SCAN run on NaBeP in P-6m2 finished: calculated band gap = 1.08 eV
DFT-HSE06 run on Ac4Se2TeSH4 in C2/m finished: mean distance from Te to its 12 nearest neighbours = 3.280 Å, mean distance from S to its 12 nearest neighbours = 3.247 Å
r2SCAN+rVV10 run on Ca2PbBr6, neutral Br vacancy (next to 1 Ca and 2 Pb) in a sheet, 27-atom cell (remark: doubtful) finished: electron affinity = 4.28 eV
DFT-PBEsol run on Al2AsP in P4/mmm (remark: doubtful) finished: density of states within about 0.4 eV of the Fermi level = 0.366 states/eV per atom
vdW-DF2 run on SrMgAl3Si in P3m1 finished: energy of formation = -0.20 eV per atom
r2SCAN+D3(BJ) run on Sc2In4Te3S5 in Pm finished: mean distance from Te to its 3 nearest neighbours = 2.866 Å, mean distance from S to its 3 nearest neighbours = 2.559 Å
DFT-HSE06 run on Pd7Te in Fm-3m finished: energy of formation = -0.25 eV per atom
DFT-HSE06 run on Sc2MoSi2 in P4/mbm, (100)-oriented surface, 13.3 Å slab finished: density of states within about 0.2 eV of the Fermi level = 0.469 states/eV per atom
MACE-MPA-0 (machine-learned potential) run on TiSe2 in R-3m (remark: doubtful: it includes the strain energy of another functional's geometry) finished: energy of formation = -1.10 eV per atom
PET-OMAD-S (machine-learned potential) run on In3GaAl2AsP5 in Cm finished: shear modulus (Hill average) = 33.65 GPa, Young's modulus (Hill average) = 87.00 GPa, highest zone-centre vibration of the computed cell = 430.4 cm⁻¹, energy of mixing from In3GaAl2As6 and In3GaAl2P6 in the Cm structure = 6.998 meV/atom, Poisson's ratio (Hill average) = 0.293, Vickers hardness (empirical estimate) = 5.081 GPa
GW (G0W0 from r2SCAN) run on CdZn5Se4Te2 in Cm finished: calculated widest gap near the Fermi level = 1.641 eV, calculated gap between filled and empty levels = 1.641 eV
r2SCAN+D3(BJ)-ATM run on stannite Cu2HgGeS4 in I-42m, P replacing Ge, site fraction 1/4 finished: substitution energy = 1.61 eV
DFT-r2SCAN run on Ga3AlAs4 in P3m1, (11-20)-oriented surface, 4.0 Å slab finished: calculated band gap = 2.13 eV [measured: Ga0.75Al0.25As (alloy, F-43m): band gap = 1.81 eV (film, 300 K, direct, reflectivity)]
DFT-PBEsol run on YIr2GaSi in P4/nmm, (100)-oriented surface, 4.1 Å slab (remark: doubtful) finished: density of states within about 0.2 eV of the Fermi level = 0.382 states/eV per atom
DFT-PBEsol run on Zr2Ti2C3 in C2/m, (001) surface, 10.5 Å film finished: work function = 3.32 eV
DFT-r2SCAN run on CrRh2 in I4_1/amd, (001)-oriented surface, 5.6 Å slab (remark: doubtful) finished: net moment = 0.69 μB per atom
DFT-HSE06 run on Pb2HgF6 in Immm, (110)-oriented surface, 10.0 Å slab finished: calculated band gap = 4.47 eV
DFT-r2SCAN run on CeCo3B2 in P6/mmm, neutral missing Co atom, pure-element reservoirs, 36-atom supercell finished: defect formation energy = 2.45 eV
HISS run on KCuTe in P-6m2, (11-20) surface, 6.6 Å film finished: calculated smallest direct gap = 2.683 eV
DFT-HSE06 run on CsCdCl2Br in P4/mmm, neutral Br vacancy, 40-atom cell, from the pure elements (remark: doubtful: it includes the strain energy of another functional's geometry) finished: defect formation energy = 2.55 eV
PBEsol+DMFT run on NiTeO4 in Imma, neutral missing O atom (next to 1 Ni and 2 Te), calculated in a cell of 24 atoms (remark: not the ground state) finished: largest lasting moment of a d shell in the paramagnet = 1.868 μB, largest instantaneous moment of a d shell = 1.909 μB
mBEEF run on Ca6Mg2O in Fm-3m, (111) surface, 17.5 Å film finished: calculated band gap = 0.00 eV
DFT-PBEsol run on BaPdAgZn, film, in (11-20) orientation,, ≈9-Å-thick layer finished: work function = 3.29 eV
mBEEF run on NbSn2S6 in P-31m, ultrathin sheet, 3-layer stack (remark: doubtful: the cells may differ in a second way, such as a distortion that only some of them made, so their differences needn't come from the stated change) finished: work function = 6.25 eV